Simulation summary

Calculations on LaBi in Pm-3m with MS0 yield a formation energy of -0.92 eV/atom. Experimentally, LaBi (NaCl type, Fm-3m) has a formation enthalpy of -53 kcal/mol. Calculations on RbKNaP in No. 186 with r2SCAN yield a formation energy of -0.38 eV/atom. With SevenNet-l3i5 (machine-learned potential), we obtain for Rb5CuBiAs in R3m a formation energy of -0.28 eV/atom. Calculations on Ba2GaTaO6 in Fm-3m with HSE06 yield a formation energy of -2.87 eV/atom. Calculations on CdIn8 in No. 139 with MS-B86bl (remark: doubtful: it includes the strain energy of another functional's geometry) yield a formation energy of 0.02 eV/atom. With PBEsol, we obtain for In5AlP5As in No. 156 a formation energy of -0.24 eV/atom. Calculations on LiCu2TaSeS3 in No. 46 with TM (remark: doubtful: it includes the strain energy of another functional's geometry) yield a formation energy of -0.73 eV/atom. With SCAN+rVV10, we obtain for MgPb4S3Se2 in No. 160 a formation energy of -0.62 eV/atom. Calculations on Heusler HfCo2Sn in Fm-3m with PBEsol yield a formation energy of -0.40 eV/atom. Calculations on Ag2GaBSe4 in No. 39 with PBEsol yield a formation energy of -0.20 eV/atom. With HSE06, we obtain for Pb2HgSeTe2 in I4/mmm (remark: doubtful: it includes the strain energy of another functional's geometry) a formation energy of -0.32 eV/atom. Calculations on CrOF2 in No. 123 with AM05 (remark: not the ground state) yield a formation energy of -2.11 eV/atom. With BEEF-vdW, we obtain for hexagonal Mn3Sn a formation energy of 0.13 eV/atom. With PET-MAD-S 1.6 (machine-learned potential), we obtain for Ba2Zn2AsSbF2 in No. 99 a formation energy of -2.09 eV/atom. With r2SCAN, we obtain for Cd5Hg3Se6Te2 in No. 160 a formation energy of -0.51 eV/atom. With SevenNet-0 (machine-learned potential), we obtain for VAg3 in P63/mmc a formation energy of 0.29 eV/atom.